reaction MoOF4(g) + 3 HCOOH(g) → Mo(s) + 3 CO2(g) + H2O(g) + 4 HF(g) by ωB97M(2) with measured sublimation enthalpies (remark: the same calculation in ωB97M-V missed its lab check) => reaction enthalpy at 298 K -0.28 eV
reaction Rh(hfac)(CO)2(g) + 9/2 HCHO(g) → Rh(s) + 3/2 C2H2(g) + 17/2 CO(g) + 1/2 H2(g) + 6 HF(g), hfac: hexafluoroacetylacetonate by ωB97M-V with measured sublimation enthalpies (remark: this method missed its lab check) => reaction enthalpy at 298 K 1.63 eV
reaction RuCp2(g) + 20 N2O(g) → Ru(s) + 10 CO2(g) + 5 H2(g) + 20 N2(g) by CCSD(T) with measured sublimation enthalpies => reaction enthalpy at 298 K -60.76 eV
reaction NiCp2(g) + 3 SiH2Cl2(g) → NiSi(s) + 2 SiCl2(g) + 5 C2H2(g) + 2 H2(g) + 2 HCl(g) by ωB97M-V with measured sublimation enthalpies and rev-vdW-DF2's formation energy of the solid (remark: this method missed its lab check) => reaction enthalpy at 298 K 12.09 eV
reaction Ni(EtCp)2(g) + 6 SiH2Cl2(g) → NiSi2(s) + 2 cyclo[C(CCH2)CHCHCHCH](g) + 4 SiHCl3(g) + 7 H2(g) by ωB97M(2) with measured sublimation enthalpies and rev-vdW-DF2's formation energy of the solid (remark: the same calculation in ωB97M-V missed its lab check) => reaction enthalpy at 298 K 4.61 eV
reaction 2 NiCp(NO)(g) + 2 SiHCl3(g) + H2(g) → Ni2Si(s) + SiCl4(g) + 2 CpH(g) + 2 NO(g) + 2 HCl(g) by ωB97M(2) with measured sublimation enthalpies and rev-vdW-DF2's formation energy of the solid (remark: the same calculation in ωB97M-V missed its lab check) => reaction enthalpy at 298 K 2.36 eV
reaction PtCl2(CO)2(g) + Si2H6(g) → PtSi(s) + SiCl2(g) + 2 CO(g) + 3 H2(g) by CCSD(T) with measured sublimation enthalpies and rev-vdW-DF2's formation energy of the solid => reaction enthalpy at 298 K -1.58 eV
the reaction Nb(N(CH3)2)5(g) + 4 SiH3Cl(g) → NbSi2(s) + 5 CH3NCH2(g) + 2 SiCl2(g) + 17/2 H2(g) by ωB97M-V with measured sublimation enthalpies and rev-vdW-DF2's formation energy of the solid (remark: this method missed its lab check) => reaction enthalpy at 298 K 5.86 eV
reaction RuH2(PF3)4(g) + 18 Al(CH3CH(CH2)CH3)3(g) → RuAl6(s) + 12 Al(CH3CH(CH2)CH3)2F(g) + 8 CH3CH(CH3)CH3(g) + 22 CH3C(CH2)CH3(g) + 2 H2(g) + 4 PH3(g) by CCSD(T) with measured sublimation enthalpies and rev-vdW-DF2's formation energy of the solid => reaction enthalpy at 298 K -2.80 eV
reaction of gaseous Ti(C6H6)2 with 2 SiH3N(CH3)2(g) to give solid TiSi2, 2 C6H6(g), 2 CH3NCH2(g) and 4 H2(g) by CCSD(T) with measured sublimation enthalpies and rev-vdW-DF2's formation energy of the solid => reaction enthalpy at 298 K 0.68 eV
reaction 13 Al(C2H5)3(g) + 3 TiF4(g) → Ti3Al(s) + 12 Al(C2H5)2F(g) + 15/2 C2H4(g) + 15/2 C2H6(g) by ωB97M-V with measured sublimation enthalpies and rev-vdW-DF2's formation energy of the solid (remark: this method missed its lab check) => reaction enthalpy at 298 K -2.47 eV
the reaction ScCp3(g) + 3 AlH3(N(CH3)3)(g) → Al3Sc(s) + 3 CpH(g) + 3 N(CH3)3(g) + 3 H2(g) by ωB97M-V with measured sublimation enthalpies and rev-vdW-DF2's formation energy of the solid (remark: this method missed its lab check) => reaction enthalpy at 298 K 1.96 eV
reaction Cu(P(CH3)3)(acac)(g) + 3 AlH3(N(CH3)3)(g) → CuAl2(s) + AlH2(acac)(g) + 3 N(CH3)3(g) + P(CH3)3(g) + 7/2 H2(g), acac: acetylacetonate by ωB97M(2) with measured sublimation enthalpies and rev-vdW-DF2's formation energy of the solid (remark: the same calculation in ωB97M-V missed its lab check) => reaction enthalpy at 298 K -1.16 eV
reaction Mo(N(CH3)2)4(g) + 2 SiH4(g) → MoSi2(s) + 4 CH3NCH2(g) + 6 H2(g) by CCSD(T) with measured sublimation enthalpies and rev-vdW-DF2's formation energy of the solid => reaction enthalpy at 298 K -0.03 eV
reaction Ir(MeCp)(cod)(g) + 28 H2O(g) → Ir(s) + 14 CO2(g) + 75/2 H2(g), cod: 1,5-cyclooctadiene by ωB97M(2) with measured sublimation enthalpies (remark: the same calculation in ωB97M-V missed its lab check) => reaction enthalpy at 298 K 11.87 eV
reaction 5 Al(C2H5)3(g) + TaBr5(g) → Ta(s) + 5 Al(C2H5)2Br(g) + 5/2 C2H4(g) + 5/2 C2H6(g) by CCSD(T) with measured sublimation enthalpies => reaction enthalpy at 298 K -2.53 eV